Q: What does HSE06 on r2SCAN geometries give for an O atom (bonded to 1 In and 2 Ga; to 2 In and 2 Ga without the defect; 2.98 Å from the defect) at interstitial H (charge -1; as a hydroxyl; nearest metals In at 2.7 Å, In at 2.7 Å, In at 2.7 Å, Ga at 2.8 Å and In at 3.2 Å) in amorphous In-Ga oxide (In:Ga = 3:1) (remark: such values missed their lab check; a learned potential made the glass; metals trap two of the electrons, and in HSE06 such forms are almost never as stable as charge +1; includes a lasting rearrangement of the glass)?
A: The quadrupole coupling C_Q of ¹⁷O is 4.06 MHz.